Calculated properties

PBEsol predicts that the (11-20) surface of UV2O6 (P-31m) (9.9 Å film) has an E_surf of 1.12 J/m². PBEsol gives the (010) InGa3P2As2 surface (Cm, no. 8) (thickness t = 4.0 Å) an E_surf of 0.58 J/m². HISS gives the (110) Rh2NiAl surface (Fm-3m, no. 225) (thickness t = 4.2 Å) (remark: doubtful: it includes the strain energy of another functional's geometry) an E_surf of 1.99 J/m². PBEsol+D3(BJ) gives the (010) AgCd2GaSe4 surface (Cm, no. 8) (thickness t = 8.4 Å) (remark: doubtful: it includes the strain energy of another functional's geometry) an E_surf of 0.53 J/m². r2SCAN+SOC predicts that the (11-20) Ba6IrPt surface (R-3, no. 148) (thickness t = 11.4 Å) (remark: doubtful: it includes the strain energy of another functional's geometry) has an E_surf of 0.47 J/m². PBEsol predicts that the (001) ZnGeO3 surface (Pnma, no. 62) (thickness t = 5.0 Å) has an E_surf of 1.16 J/m². r²SCAN predicts that the (001) surface of rutile TiO2 (P42/mnm) (7.4 Å film) has an E_surf of 1.94 J/m². Experimentally, TiO2 (rutile, P42/mnm) has a mean surface energy of 2.2 J/m² (calorimetry). HSE06 gives the (110) Y5InSe4 surface (I4/m, no. 87) (thickness t = 12.9 Å) (remark: doubtful: it includes the strain energy of another functional's geometry) an E_surf of 0.72 J/m². MACE-MPA-0 (machine-learned potential) gives the (10-11) Ir2CuAl4 surface (R-3m, no. 166) (thickness t = 10.8 Å) an E_surf of 1.77 J/m². PET-OMAD-S (machine-learned potential) predicts that the (010) BiGaSe3 surface (P21/m, no. 11) (thickness t = 7.8 Å) (remark: doubtful: the cells may differ in a second way, such as a distortion that only some of them made, so their differences needn't come from the stated change) has an E_surf of 0.27 J/m². PET-OMat-S (machine-learned potential) gives the (11-20) surface of Co2PtTe6 (P-31m) (13.4 Å film) an E_surf of 0.58 J/m². rev-vdW-DF2 gives the (11-20) TaCu2 surface (P6/mmm, no. 191) (thickness t = 4.2 Å) (remark: doubtful: it includes the strain energy of another functional's geometry) an E_surf of 2.17 J/m². SevenNet-0 (machine-learned potential) predicts that the (100) Hf2RuGe2 surface (P4/mbm, no. 127) (thickness t = 9.6 Å) has an E_surf of 1.64 J/m². HSE06 predicts that the (11-20) Mg2Ti4CN surface (P-3m1, no. 164) (thickness t = 4.6 Å) (remark: doubtful: it includes the strain energy of another functional's geometry) has an E_surf of 2.07 J/m². PBEsol+D3 gives the (100) SrTe2 surface (I4/mcm, no. 140) (thickness t = 3.5 Å) (remark: doubtful: it includes the strain energy of another functional's geometry) an E_surf of 0.69 J/m². MACE-MPA-0 (machine-learned potential) gives the (11-20) MnIr3 surface (P-6m2, no. 187) (thickness t = 4.0 Å) an E_surf of 2.55 J/m².